Simulation summary

## gas-phase ion-pair formation e⁻ + BMe2(dmp) → BMe(dmp)⁺ + CH3⁻ + e⁻, dmp: 3-dimethylaminopropyl
r2SCAN-D4//ωB97X-D3(BJ) results
remark: not checked against measurements
thermodynamic energy threshold E_thr at 0 K: 8.04 eV

## thermal ALD of NiAl on Al/Ni-terminated NiAl(110) from Ni(iPr-amd)2, then AlI3, then H2, doses: 10 Pa for 2 s then 100 Pa for 10 s then 100 Pa for 10 s, with 5 s purges, iPr-amd: N,N'-diisopropylacetamidinate
a mean-field microkinetic model on rev-vdW-DF2 (worse than guessing on published processes) results
remark: this model missed its lab check; the precursor already loosens a ligand as it lands; the model has no sink for the precursor's carbon, so any that stays limits growth; self-limited growth; the amount may depend on the film's assumed reach
net Al atom uptake per ALD cycle at 400 °C: 3.5 atoms/nm²
net Ni atom uptake per ALD cycle at 400 °C: 3.8 atoms/nm²

## C_O-H complex near the a-Al₂O₃/a-In₃GaZn₂O₈ interface, 2.3 Å into the amorphous In3GaZn2O8 from interface 1
hybrid DFT (HSE06) results
remark: one site in one model; a metastable level; includes a wider rearrangement of the stack; its depth differs with its charge; this method missed its lab check
+4/+3 CTL referenced to the VBM of amorphous In₃GaZn₂O₈: 1.23 eV

## θ-Al₂O₃, defect pair of substitutional hafnium on the aluminum site and hydrogen in an interstitial position, charge -1, Cs symmetry, local vibrational mode: the 2nd highest of 3
PBEsol at r2SCAN's lattice results
vibrational wavenumber in the harmonic approximation using a cell with 100 sites and a single k point: 1424 cm⁻¹

## *CH₃OH → *CH₃O + *H on PF₃*-precovered Ir(111), 2.9 PF₃* nm⁻², 1.03 nm² cell
RPBE//rev-vdW-DF2 results
remark: any barrier to entering the layer is left out
TS energy vs. gas-phase reactant: 1.06 eV

## bare α-quartz SiO₂(0001), closed by siloxane bridges, band of the antisymmetric Si-O stretch of O bonded to two Si (one mode per cell) at the reacting site after the step SiMe3(NMe2) → SiMe3* + NMe2*, 1.4 nm² cell
r2SCAN+rVV10 results
remark: not checked against measurements; the product may have lower forms
IR intensity per cell with the field normal to the surface: 190 km/mol

## SiH(CH₃)₃* → Si(CH₃)₃* + H* on Mo(110) already carrying 10.7 × 10¹⁴ Si adatoms/cm², 1.12 nm² cell
harmonic transition-state theory on RPBE//rev-vdW-DF2 results
remark: may be too fast, as any rise to the separated fragments isn't counted
log10 γ at 300 °C, γ = reaction probability per gas-surface collision: -8.0

## gaseous SiH(NH2)2, name: diamidohydridosilicon
binary-encounter-Bethe (BEB) theory on Hartree-Fock orbitals with an ωB97M-V threshold results
remark: this method missed its lab check
σ_max (total electron-impact ionization): 8.86 Å²